DFT results

Within r2SCAN, BaNiIn2 in Cmcm, #63 is found to have a net magnetic moment of 0.00 μB per atom.

β-tin monosulfide in Cmcm, #63 was studied in HSE06+D3, where its net magnetic moment equals 0.00 μB per atom.

Cd5(BO3)3Br in Cm, #8 was studied in r2SCAN, where its net magnetic moment equals 0.00 μB per atom.

Within r²SCAN+rVV10, PdBiAs in P2_13, #198 is found to have a net magnetic moment of 0.00 μB per atom.

Within r2SCAN, CaZnIn in P6_3/mmc, #194 is found to have a net magnetic moment of 0.00 μB per atom.

Within r2SCAN, BiTaNF5 in P2_1/m, #11 is found to have a net magnetic moment of 0.00 μB per atom.

Within PBE, LaYO3 in R3c is found to have a net magnetic moment of 0.00 μB per atom.

LaMg2I7 in Cmcm, #63 was studied in HSE06+D3, where its net magnetic moment equals 0.00 μB per atom.

RbAgTe in Pnma, #62 was studied in HSE06+D3, where its net magnetic moment equals 0.00 μB per atom.

Within r2SCAN, NaMnBeGe2 in P4/nmm, #129 is found to have a net magnetic moment of 0.00 μB per atom.

Within r2SCAN, BaYCuAs2 in R3m is found to have a net magnetic moment of 0.00 μB per atom.

GaGe3Si6 in I-4m2 was studied in PBEsol, where its net magnetic moment equals 0.00 μB per atom.

Within r2SCAN, BaSrIn4P4 in P-3m1, #164 is found to have a net magnetic moment of 0.00 μB per atom.

Na2LiAlF6 in C2/c, #15 was studied in r²SCAN+rVV10, where its net magnetic moment equals 0.00 μB per atom.

Within r2SCAN, Hg3(SCN)Cl2 in I4/mmm, #139 is found to have a net magnetic moment of 0.00 μB per atom.

MoAl3B8 in Fmmm was studied in r2SCAN, where its net magnetic moment equals 0.00 μB per atom.

SrRh2B2 in Fddd, #70 was studied in r2SCAN, where its net magnetic moment equals 0.00 μB per atom.

Within r2SCAN, ThPa4Co5Sn5 in I-4 is found to have a net magnetic moment of 0.00 μB per atom.

Within PBE, Sc3CuB in R-3c, #167 is found to have a net magnetic moment of 0.00 μB per atom.

HfGe2Te4Se in Cmcm, #63 was studied in r²SCAN+rVV10, where its net magnetic moment equals 0.00 μB per atom.

Within r2SCAN, Ti4Au2C2N in P-3m1 is found to have a net magnetic moment of 0.00 μB per atom.

Pt2AgIn in I4/mmm, #139 was studied in r2SCAN, where its net magnetic moment equals 0.00 μB per atom.

Ba5Tl5Pb in P-6m2 was studied in r2SCAN, where its net magnetic moment equals 0.00 μB per atom.

Within r2SCAN, Sr3Ir(CN)3 in P6_3/m, #176 is found to have a net magnetic moment of 0.00 μB per atom.